Calculated properties

NaPt2Ga2 (P4/mbm, #127) by r2SCAN -> reflectivity (450 nm) 44 %, reflectivity (550 nm) 54 %, reflectivity (633 nm) 57 %, reflectivity (650 nm) 57 %
Co2FeAl (P4/mmm, #123) by r2SCAN -> reflectivity (450 nm) 52 %, reflectivity (550 nm) 60 %, reflectivity (633 nm) 55 %, reflectivity (650 nm) 53 %
Hf3Zr4TiN8 (R-3m, #166) by r2SCAN -> reflectivity (450 nm) 73 %, reflectivity (550 nm) 87 %, reflectivity (633 nm) 89 %, reflectivity (650 nm) 89 %
Co5PdPt2 (I4/mmm, #139) by r2SCAN -> reflectivity (450 nm) 64 %, reflectivity (550 nm) 66 %, reflectivity (633 nm) 66 %, reflectivity (650 nm) 66 %
La2AuZn3 (Pmm2, #25) by r2SCAN -> reflectivity (450 nm) 51 %, reflectivity (550 nm) 63 %, reflectivity (633 nm) 63 %, reflectivity (650 nm) 64 %
ScZr2 (C2/m, #12) by r2SCAN -> reflectivity (450 nm) 59 %, reflectivity (550 nm) 60 %, reflectivity (633 nm) 60 %, reflectivity (650 nm) 60 %
CuAuSe2 (C2/m) by r2SCAN+rVV10 -> reflectivity (450 nm) 49 %, reflectivity (550 nm) 57 %, reflectivity (633 nm) 54 %, reflectivity (650 nm) 53 %
MoNi5Cu2 (I4/mmm, #139) by r2SCAN -> reflectivity (450 nm) 66 %, reflectivity (550 nm) 68 %, reflectivity (633 nm) 69 %, reflectivity (650 nm) 70 %
YScPtZn (F-43m, #216) by r2SCAN -> reflectivity (450 nm) 24 %, reflectivity (550 nm) 38 %, reflectivity (633 nm) 54 %, reflectivity (650 nm) 56 %
Rb (Fm-3m) by r2SCAN -> reflectivity (450 nm) 67 %, reflectivity (550 nm) 78 %, reflectivity (633 nm) 86 %, reflectivity (650 nm) 87 %
SrYNi2In4 (Amm2) by r2SCAN -> reflectivity (450 nm) 50 %, reflectivity (550 nm) 51 %, reflectivity (633 nm) 54 %, reflectivity (650 nm) 54 %
Zr3Rh2AuAl3 (P-62m, #189) by r2SCAN -> reflectivity (450 nm) 51 %, reflectivity (550 nm) 58 %, reflectivity (633 nm) 56 %, reflectivity (650 nm) 58 %
La3Mg7Al4 (C2/m) by r2SCAN -> reflectivity (450 nm) 61 %, reflectivity (550 nm) 60 %, reflectivity (633 nm) 60 %, reflectivity (650 nm) 61 %
SrCu3Ru4O12 (Im-3) by r2SCAN -> reflectivity (450 nm) 24 %, reflectivity (550 nm) 26 %, reflectivity (633 nm) 27 %, reflectivity (650 nm) 26 %
TlAgHgF6 (P42nm, #102) by r2SCAN -> reflectivity (450 nm) 8 %, reflectivity (550 nm) 8 %, reflectivity (633 nm) 9 %, reflectivity (650 nm) 9 %
ZrTiRh2 (Cmcm, #63) by r2SCAN -> reflectivity (450 nm) 50 %, reflectivity (550 nm) 47 %, reflectivity (633 nm) 53 %, reflectivity (650 nm) 54 %
RhIn6Sb2 (P-62m, #189) by r2SCAN+rVV10 -> reflectivity (450 nm) 65 %, reflectivity (550 nm) 69 %, reflectivity (633 nm) 70 %, reflectivity (650 nm) 70 %
TaNb (Fd-3m, #227) by r2SCAN -> reflectivity (450 nm) 49 %, reflectivity (550 nm) 44 %, reflectivity (633 nm) 47 %, reflectivity (650 nm) 50 %
Ba2Ag7Zn2 (C2/m, #12) by r2SCAN -> reflectivity (450 nm) 61 %, reflectivity (550 nm) 67 %, reflectivity (633 nm) 73 %, reflectivity (650 nm) 74 %
HfNiIr (Cmcm, #63) by r2SCAN -> reflectivity (450 nm) 51 %, reflectivity (550 nm) 55 %, reflectivity (633 nm) 55 %, reflectivity (650 nm) 55 %
La2PtGa3 (Fmmm, #69) by r2SCAN -> reflectivity (450 nm) 40 %, reflectivity (550 nm) 41 %, reflectivity (633 nm) 46 %, reflectivity (650 nm) 47 %
ThPuP2 (R-3m, #166) by r2SCAN -> reflectivity (450 nm) 33 %, reflectivity (550 nm) 33 %, reflectivity (633 nm) 29 %, reflectivity (650 nm) 30 %
Y3Cu2Al4 (C2/m, #12) by r2SCAN -> reflectivity (450 nm) 40 %, reflectivity (550 nm) 45 %, reflectivity (633 nm) 53 %, reflectivity (650 nm) 55 %
Ba2Ag3Au (Fmmm) by r2SCAN -> reflectivity (450 nm) 50 %, reflectivity (550 nm) 52 %, reflectivity (633 nm) 57 %, reflectivity (650 nm) 58 %
Ca2IrPt3Si4 (P-4m2, #115) by r2SCAN -> reflectivity (450 nm) 52 %, reflectivity (550 nm) 55 %, reflectivity (633 nm) 57 %, reflectivity (650 nm) 59 %
Ba3Ag2Ga2 (C2/m, #12) by r2SCAN -> reflectivity (450 nm) 39 %, reflectivity (550 nm) 46 %, reflectivity (633 nm) 50 %, reflectivity (650 nm) 50 %
BaPdAuGe2 (P4/nmm, #129) by r2SCAN -> reflectivity (450 nm) 45 %, reflectivity (550 nm) 59 %, reflectivity (633 nm) 62 %, reflectivity (650 nm) 61 %
Sc3Ni8Ga (R3m, #160) by r2SCAN -> reflectivity (450 nm) 55 %, reflectivity (550 nm) 56 %, reflectivity (633 nm) 63 %, reflectivity (650 nm) 64 %
Sr2Pt4Ga3Sb (P-4m2, #115) by r2SCAN -> reflectivity (450 nm) 53 %, reflectivity (550 nm) 65 %, reflectivity (633 nm) 67 %, reflectivity (650 nm) 67 %
Sc2SnC (R-3m, #166) by r2SCAN -> reflectivity (450 nm) 44 %, reflectivity (550 nm) 53 %, reflectivity (633 nm) 56 %, reflectivity (650 nm) 56 %
Pd4SnSi3 (Pm) by r2SCAN -> reflectivity (450 nm) 52 %, reflectivity (550 nm) 53 %, reflectivity (633 nm) 52 %, reflectivity (650 nm) 51 %
CaMn3Ga4O12 (Im-3, #204) by r2SCAN+U -> reflectivity (450 nm) 16 %, reflectivity (550 nm) 13 %, reflectivity (633 nm) 11 %, reflectivity (650 nm) 11 %